Calculated properties

We ran HSE06 hybrid DFT on orthorhombic tantalum(V) oxide (Ta2O5) [Pmmn] (pressure: 10 GPa) and found that its unit-cell edge length a is 3.783 Å, its unit-cell parameter b is 12.85 Å, its c lattice constant is 3.812 Å, its mass per unit volume is 7.923 g cm⁻³, its average distance from each atom to its closest neighbor is 1.906 Å and its d_min(Ta–first shell) is 1.875 Å. Experiment gives Ta2O5 (tetragonal (high)) at ambient pressure a density of 8.5 g/cm³.

We ran HISS+SOC on Pb5S4Se [R-3m] and found that its cell volume per atom is 26.6 Å3/atom.

We ran r2SCAN meta-GGA on hexagonal RbScTe2 [P63/mmc] and found that its lowest zone-center optical phonon frequency (negative if imaginary) is 31.86 cm^-1, its mean electronic dielectric constant ε_∞ is 6.886 and its orientationally averaged refractive index in the long-wavelength limit is 2.624.

When HfZrTiS6 [P312] (on the lattice of HfZrTiSe6) is calculated with r2SCAN+D3(BJ), the lowest zone-center optical phonon frequency (negative if imaginary) is 43.40 cm^-1.

When tetragonal BaMg3La2 [P4/mmm] is calculated with DFT (PBEsol), the DOS within ~0.2 eV of E_F is 0.933 states/eV per atom, the modulus of rigidity (Hill average) is 17.36 GPa, the Hill-averaged Young's modulus is 43.23 GPa, the elastic stiffness coefficient c11 is 37.83 GPa, the elastic stiffness coefficient c12 is 21.96 GPa and the elastic stiffness coefficient c13 is 23.75 GPa.

We ran DD-PBE0 on cubic lithium hexafluorophosphate (LiPF6) [Fm-3m] and found that its calculated band-gap energy is 15.33 eV.

We ran DFT (PBEsol) on HfNbCN [P-6m2] and found that its lowest zone-center optical phonon frequency (negative if imaginary) is 100.3 cm^-1, its basal-plane ρ_e-ph at room temperature is 28.43 μΩ·cm, its phonon resistivity ρ_ph parallel to c at room temperature is 27.30 μΩ·cm, its dimensionless electron–phonon coupling λ_el-ph is 0.237 and its electron mean free path at room temperature is 12.03 nm.

When tetradymite-type Bi2Te2Se [R-3m] (under uniaxial strain of +1.5% in the [1-100] direction) is calculated with PBE0, the calculated direct band gap is 1.110 eV. As measured, unstrained Bi2Te2Se (R-3m) has a band gap of 0.3 eV.

We ran HSE06 hybrid DFT on monoclinic Mg2Sc2MoWO8 [C2/m] (under uniaxial strain of +0.75% in the [010] direction) (remark: not the ground state) and found that its calculated direct band gap is 1.923 eV, its highest spin magnetic moment among all atomic sites is 1.703 μ_B, its strain energy E_s is 0.453 meV atom⁻¹ and its uniaxial stress (tension positive) is 1.664 GPa.

We ran r2SCAN+SOC on tetragonal PdPt3 [I4/mmm] and found that its DOS within ~0.2 eV of E_F is 1.602 states/eV per atom and its average Fermi velocity is 2.887 10⁵ m/s.

When triclinic AgAuBr2Cl2 [P-1] is calculated with rVV10, the cell volume per atom is 26.3 Å3/atom.

When B11 TiCu ((100)-plane biaxial strain: +2.4%, cell clamped out of plane) is calculated with DFT (PBEsol), the lowest zone-center optical phonon frequency (negative if imaginary) is 168.7 cm^-1.

We ran HSE06 hybrid DFT on orthorhombic TaPd2 [Immm] (under uniaxial strain of -2.25% in the [001] direction) and found that its lowest zone-center optical phonon frequency (negative if imaginary) is 120.3 cm^-1.

When ScSn [Cmcm] is calculated with TM, the calculated band-gap energy is 0.00 eV.

We ran MACE-MPA-0 (machine-learned potential) on tetragonal Zn2SSe [P-4m2] (pressure: 3 GPa) and found that its lowest zone-center optical phonon frequency (negative if imaginary) is 57.76 cm^-1.

When trigonal CaRuNiO6 [P312] is calculated with LDA+U, the net spin moment is 0.22 μ_B/atom.

We ran OFR2 on tetragonal ScRhPt2 [P4/mmm] and found that its cell volume per atom is 15.2 Å3/atom.

We ran HSE06 hybrid DFT on Ba2AuIn3 [Cm] (-1.5% biaxial strain in the (001) plane) and found that its cell volume per atom is 30.7 Å3/atom.

When monoclinic KO2F2 [C2/m] is calculated with HSE06 hybrid DFT, the lowest zone-center optical phonon frequency (negative if imaginary) is -54.52 cm^-1.

When cubic YAlF6 [Fm-3m] (cell parameters taken from YGaF6) is calculated with r2SCAN meta-GGA, the lowest zone-center optical phonon frequency (negative if imaginary) is 81.73 cm^-1, the mean electronic dielectric constant ε_∞ is 1.871, the orientationally averaged refractive index in the long-wavelength limit is 1.368 and the linear birefringence (e-ray index minus o-ray index) is 0.000.

We ran DFT-LDA on tetragonal indium bismuthide (InBi) [P4/nmm] ((001)-plane biaxial strain: +2.4%) (remark: without LO-TO splitting) and found that its highest Γ-point phonon frequency is 112 cm^-1.

When rhombohedral TiCoGe2Si2 [R3m] is calculated with SevenNet-l3i5 (machine-learned potential), the bulk modulus B_0 is 106 GPa.

When tetragonal CuGa3As2Se2 [P-4m2] is calculated with DFT-LDA, the modulus of rigidity (Hill average) is 36.19 GPa, the Hill-averaged Young's modulus is 93.68 GPa, the elastic stiffness coefficient c11 is 131.4 GPa, the elastic stiffness coefficient c12 is 37.09 GPa, the elastic stiffness coefficient c13 is 59.87 GPa and the elastic stiffness coefficient c33 is 107.0 GPa.

When Li2CdGeSe2S2 [P1] is calculated with r2SCAN meta-GGA, the lowest zone-center optical phonon frequency (negative if imaginary) is 67.24 cm^-1.